* RuCaSb (P4/nmm), elements: Ru and Sb: DFT (r2SCAN) lowest Ru–Sb antisite pair formation energy 4.00 eV